Computed values

Ta2Co3Cu in R-3m (+6.75% shear strain between [0001] and [1-100]) was studied in DFT-HSE06, where its density of states within about 0.2 eV of the Fermi level equals 0.404 states/eV per atom, its energy relative to the unstrained cell equals 20.90 meV/atom and its shear stress equals 7.853 GPa.

Within DFT-PBEsol, cubic ZrC (-2% uniaxial deformation along [111]) is found to have a density of states within about 0.2 eV of the Fermi level of 0.152 states/eV per atom, a mean Fermi velocity of 5.369 10⁵ m/s, an energy relative to the unstrained cell of 6.182 meV/atom and a uniaxial stress, positive in tension of -7.751 GPa.